Calculated properties

4H-SiC [P63mc], F on C's site next to P on C's site, 4H polytype, charge +1, spin 1/2, on the quasi-cubic site of C and the quasi-cubic site of C, about C1 symmetry, nucleus: C with 4 Si at 1.86 to 1.90 Å, 1.86 Å from the atom with the most spin by DD-PBE0 on HSE06 geometries → ¹³C isotropic hyperfine parameter a_iso 36.8 MHz, dipolar part of the ¹³C hyperfine interaction, (A∥ − A_iso)/2 4.61 MHz, Voronoi spin population of the atom 0.062 electrons